Crystal  Case  Functional  Remark  Result
freestanding (100)-oriented HfO$_{2}$ thin film 6 cation layers thick, cut from the ferroelectric orthorhombic Pca2_1 phase  polar along c, each face carrying 1 × 2 F in place of 1 O per 25 Å²  r2SCAN+rVV10  not checked against measurements  surface formation energy (mean of both faces, relative to the crystal and free HF and H2O at 0 K) 0.2 J m⁻²; total energy referenced to the monoclinic (P21/c) bulk crystal and isolated HF and H$_{2}$O at T = 0 K 98.8 meV per cation; parent bulk phase energy with the monoclinic (P21/c) bulk set to zero 44.8 meV per cation; total-energy change per oxygen atom of the bare film replaced by 2 F, with uptake of HF and release of H$_{2}$O (exothermic if negative) -2.808 eV; magnitude of the vacuum potential step across the slab 0.00 eV; ionisation energy minus that of the adsorbate-free film (taken from the bulk valence band edge, mean of both sides) 0.26 eV
isolated slab with 5 metal-atom layers built from bulk P21/c ZrO$_{2}$ in the (-111) orientation  NH$_{3}$ coverage of 1 per 44 Å² on each side  LDA on r2SCAN+rVV10 geometries  not checked against measurements  surface formation energy (mean of both faces, relative to the crystal and free NH3 at 0 K) 0.8 J m⁻²; E$_{rel}$ w.r.t. monoclinic P21/c bulk and NH$_{3}$(g) at 0 K 215.7 meV per cation; E$_{ads}$ per NH$_{3}$ on the clean slab (negative if exothermic) -1.426 eV
freestanding (111)-oriented Hf$_{0.5}$Zr$_{0.5}$O$_{2}$ thin film 5 cation layers thick, cut from the ferroelectric orthorhombic Pca2_1 phase  polar axis c, Hf and Zr in alternate planes, at +1.5% biaxial strain, with 1 × (OH⁻ added on the positive face and H⁺ added on the negative face) per 47 Å² cell  r2SCAN+rVV10  not checked against measurements  surface formation energy (mean of both faces, relative to the equally strained crystal and free H2O at 0 K) 1.3 J m⁻²; energy relative to the bulk monoclinic (P21/c) phase without strain and free H2O at 0 K 437.5 meV per cation; ΔE$_{bulk}$ of the parent crystal at the same strain vs. the strain-free m-phase (P21/c) 55.6 meV per cation; ΔE per surface charge pair added by H$_{2}$O uptake, vs. the bare slab (negative if favorable) -2.195 eV
a free-standing (100) film of 6 cation layers cut from brookite (Pbca) TiO2  indexed on a 9.2 × 5.4 × 5.1 Å cell, in-plane lattice relaxed, with areas as cut, bare  HSE06 on r2SCAN+rVV10 geometries  not checked against measurements  surface formation energy (mean of both faces) 0.9 J m⁻²; magnitude of the vacuum potential step across the slab 0.00 eV